With HSE06, we obtain for FePtCl6 [C2/c, monoclinic] a calculated band gap of 2.14 eV.
With HSE06, we obtain for Ag2GeBr4 [Fdd2, orthorhombic] a calculated band gap of 2.96 eV.